DFT results

RPBE run on titanium mononitride [Fm-3m], pulled along [111] under a steady isostatic pressure of 8 GPa, otherwise free to deform, stress and strain zeroed after pressurization (remark: past the first instability in r2SCAN) finished: true stress in tension at 35% strain = 102.9 GPa, true stress in tension at 37.5% strain = 105.5 GPa, true stress in tension at 40% strain = 107.0 GPa, true stress in tension at 42.5% strain = 107.5 GPa, true stress in tension at 45% strain = 106.4 GPa, true stress in tension at 47.5% strain = 104.1 GPa
r²SCAN run on cobalt disilicide [Fm-3m], fluorite phase, relaxed tensile test along [100], constant confining pressure of 8 GPa, σ and ε referenced to the hydrostatically compressed crystal (remark: run without spin, though a magnetic state lies lower at the highest stress; past the first instability in r2SCAN) finished: true stress in tension at 60% strain = 51.2 GPa, true stress in tension at 62.5% strain = 51.1 GPa, true stress in tension at 65% strain = 50.9 GPa, true stress in tension at 67.5% strain = 50.5 GPa, true stress in tension at 70% strain = 50.0 GPa
r²SCAN run on niobium metal [Im-3m], tensile loading in the [110] direction, uniaxial stress state (remark: the structure may change to another form before the highest stress; past the first instability in r2SCAN) finished: true stress in tension at 15% strain = 15.3 GPa, true stress in tension at 17.5% strain = 18.4 GPa, true stress in tension at 20% strain = 21.2 GPa, true stress in tension at 22.5% strain = 23.4 GPa, true stress in tension at 25% strain = 25.0 GPa, true stress in tension at 27.5% strain = 26.4 GPa
PBEsol run on nickel monoaluminide [Pm-3m], uniaxial deformation normal to the (100) planes, Poisson effect suppressed (remark: past the first instability in r2SCAN) finished: true stress in tension at 57% strain = 34.4 GPa, true stress in tension at 60% strain = 34.3 GPa, true stress in tension at 63% strain = 34.0 GPa, true stress in tension at 66% strain = 33.5 GPa
RPBE run on aluminum nitride [P6_3mc], ordered substitutional alloy with Mg occupying 1/8 of the Al sites, hexagonal wurtzite, P3m1-symmetric Al7MgN8 cell with no net charge, stretched along [0001], free of lateral and shear stress finished: true stress in tension at 13.8% strain = 31.4 GPa, true stress in tension at 14.4% strain = 31.6 GPa, true stress in tension at 14.7% strain = 30.9 GPa
PBEsol run on BaTiO3 [P4mm], tetragonal perovskite structure, in tension along [110], other stresses relaxed (remark: in r2SCAN the structure is unstable, or nearly so, even before it's strained) finished: true stress in tension at 15% strain = 31.1 GPa, true stress in tension at 17.5% strain = 34.6 GPa, true stress in tension at 20% strain = 37.7 GPa, true stress in tension at 22.5% strain = 40.3 GPa, true stress in tension at 25% strain = 42.7 GPa, true stress in tension at 27.5% strain = 44.6 GPa
RPBE run on strontium titanium oxide [Pm-3m], cubic perovskite structure, in tension along [111], other stresses relaxed (remark: in r2SCAN the structure is unstable, or nearly so, even before it's strained) finished: true stress in tension at 30% strain = 45.9 GPa, true stress in tension at 32.5% strain = 47.4 GPa, true stress in tension at 35% strain = 48.6 GPa, true stress in tension at 37.5% strain = 49.5 GPa, true stress in tension at 40% strain = 50.2 GPa, true stress in tension at 42.5% strain = 50.5 GPa
RPBE run on Al [Fm-3m], under a constant hydrostatic tension of 2 GPa, in tension along [100], other stresses relaxed, stress and strain counted from the hydrostatic state (remark: past the first instability in r2SCAN) finished: true stress in tension at 20% strain = 8.18 GPa, true stress in tension at 22.5% strain = 8.81 GPa, true stress in tension at 25% strain = 9.31 GPa, true stress in tension at 27.5% strain = 9.64 GPa, true stress in tension at 30% strain = 9.82 GPa, true stress in tension at 32.5% strain = 9.90 GPa